Simulation summary

We ran rev-vdW-DF2//r2SCAN+rVV10 on tetrakis(ethylmethylamido)hafnium adsorbed on a full inhibitor layer of (dimethylamino)trimethylsilane (bound by SiMe3(NMe2) + H* → SiC3H9* + C2H7N; 2.8 per nm²), less one molecule per cell, on amorphous SiO2 with 4.1 OH/nm² (simulation cell cross-section 1.45 nm²) (remark: not checked against measurements; one patch of a glass that a learned potential made; the slab has a lower form) and found that its ΔE_ads for the molecularly adsorbed state (negative = stable) is -0.75 eV.